formula, system, theory, remark, Ti-C bond length of the adsorbed species [angstrom], C-H bond length of the adsorbed species [angstrom], longest titanium-chlorine bond length in the adsorbate [angstrom]
Ti(CH3)Cl3 on Si-terminated C54 TiSi2(111) with a preadsorbed iodine density of 5.9 × 10¹⁴ atoms/cm², 1.36 nm² cell, rev-vdW-DF2, an adsorbed state may be short-lived; the layer has a lower arrangement that the search missed, 2.04, 1.10, 2.20